We ran LAK with a full core hole on r2SCAN geometries on an O atom (neighbours Ga at 1.87 Å (which has 4 O), Ga at 2.09 Å (5 O), Zn at 2.15 Å (4 O), Zn at 2.29 Å (5 O), In at 2.32 Å (6 O)) in a-InGaZnO4 (cooling rate 270 K/ps) (1 eV broadening applied, energies calibrated with the experimental ZnO peak, for defect-free quenched realization 4 after reorganising to a lower-energy structure) (remark: not checked against measurements; a learned potential made the glass) and found that its absolute height of the 1st of 3 peaks in the oxygen K-edge absorption spectrum is 1.35 Mb, its cross section at the 2nd of 3 maxima in the O K-edge NEXAFS is 0.88 Mb and its O K-edge XANES peak cross-section (peak 3 of 3) is 0.65 Mb. We ran rev-vdW-DF2//r2SCAN+rVV10 on the reaction APTES → C9H22NO3Si* + H* (by N-H scission; APTES = (3-aminopropyl)triethoxysilane) on amorphous HfO2 film surface with an areal OH density of 6.7/nm² (supercell area of 1.19 nm²) (remark: r2SCAN+rVV10 missed its lab check on barriers; a higher saddle may lie on the way; an unconfirmed saddle; one patch of a glass that a learned potential made) and found that its reaction barrier from the adsorbed state is 1.19 eV and its E_TS relative to the separated reactants is -0.60 eV. We ran PBE0-D3(BJ)//ωB97X-D3(BJ) on the reaction H3PO4(g) + e⁻ → HOPO2OH(g) + H⁻(g) (parent molecule: phosphoric acid) (remark: not checked against measurements) and found that its 0 K thermochemical threshold energy is 3.99 eV. We ran HSE06 on RuAl6 (Cmcm) (r2SCAN structure, axes b < a < c) and found that its areal ballistic conductance for transport normal to the (001) plane is 0.312 ×10¹⁵ S/m², its areal ballistic conductance for transport normal to the (100) plane is 0.151 ×10¹⁵ S/m², its areal ballistic conductance for transport normal to the (010) plane is 0.380 ×10¹⁵ S/m², its areal ballistic conductance for transport normal to the (110) plane is 0.307 ×10¹⁵ S/m², its areal ballistic conductance for transport normal to the (101) plane is 0.246 ×10¹⁵ S/m² and its areal ballistic conductance for transport normal to the (011) plane is 0.370 ×10¹⁵ S/m². When a loss peak (mostly the Si-H stretch of SiH bonded to three C) in the infrared difference spectrum (after less before, reacting groups only, field normal to the surface, 20 cm-1 line width) of the step Si-H* + MoO2Cl2 → Si-MoO2Cl* + HCl on 4H-SiC(0001):H (1 H per top Si) (simulation cell of 1.0 nm²) is calculated with r2SCAN+rVV10 (remark: the product may have lower forms), the ω_harm is 2189 cm^-1. When a surface Rh atom (bonded to 9 Rh, and to Ru of the adsorbate; level with the adsorbate-free surface's top heavy atom; one of 3 alike) beside the adsorbed product of the step RuCp2 → Ru(C5H5)* + C5H5* on clean (111) surface of rhodium (adsorbate coverage of 1.01 per nm²) is calculated with r2SCAN+rVV10 (remark: the product may have lower forms), the shortest Rh–Rh bond length is 2.59 Å, the max. Rh-Rh bond distance is 2.89 Å and the Rh–Ru bond length to the adsorbate is 2.44 Å. When the anti-phase boundary on the (110) plane in gallium antimonide (No. 216) (ε_xx = ε_yy = +2%, with x and y in the plane) is calculated with LDA on r2SCAN geometries (remark: not checked against measurements), the planar fault energy is 163 mJ/m². When the gas-phase reaction GeCl3(hmds) → GeCl3 + hmds (hmds: bis(trimethylsilyl)amido) is calculated with ωB97M-V//PBE0-D3(BJ) (remark: not checked against measurements), the bond dissociation enthalpy (BDE) at 298 K is 368.2 kJ/mol, the ΔG_rxn at 298 K and 1 bar is 301 kJ/mol, the ΔG_rxn at 500 K and 1 bar is 255 kJ/mol and the ΔG_rxn at 700 K and 1 bar is 210 kJ/mol. We ran CCSD(T)//PBE0-D3(BJ) on the gas-phase reaction ScCp3 + HF → ScCp2F + CpH (remark: not checked against measurements; the reactants first form a complex; the barrier from the reactants' complex may be much higher) and found that its H_TS − ΣH(separated reactants) at 298 K, one step is -46.7 kJ/mol. When the Mo cluster of 6 atoms on the hydroxylated α-Al2O3(0001) surface, with 15.3 bridging OH per nm² (most stable configuration found, no reaction with the surface) is calculated with rev-vdW-DF2 (remark: the same calculation in r2SCAN+rVV10 missed its lab check; rests on an intact structure that is metastable against reacting with the surface), the E_b = [n E_adatom/slab − E_cluster/slab − (n − 1) E_slab]/n is 3.46 eV, the detachment energy of one atom to an isolated adatom is 4.51 eV, the energy per atom relative to the bulk metal is 2.78 eV, the per-atom atomization energy of the supported cluster, to free atoms and the bare surface is 3.98 eV, the energy required to break up into separate 4- and 2-atom clusters on the surface is 4.57 eV and the energy required to break up into separate 3- and 3-atom clusters on the surface is 5.60 eV. When the reaction Mo(NH3)(CO)* → Mo(NH2)(CO)* + H* on Mo/N-terminated β-Mo2N(001) is calculated with optB88-vdW//rev-vdW-DF2 (remark: this method puts whole depositions too far uphill), the surface reaction energy ΔE, each adsorbate in its own cell is -0.75 eV. When NiGa5 intermetallic (No. 140) (geometry optimized at the r²SCAN level) is calculated with HSE06, the areal ballistic conductance for transport normal to the (001) plane is 0.552 ×10¹⁵ S/m², the areal ballistic conductance for transport normal to the (100) plane is 0.332 ×10¹⁵ S/m², the areal ballistic conductance for transport normal to the (110) plane is 0.308 ×10¹⁵ S/m², the areal ballistic conductance for transport normal to the (101) plane is 0.434 ×10¹⁵ S/m² and the areal ballistic conductance for transport normal to the (111) plane is 0.398 ×10¹⁵ S/m².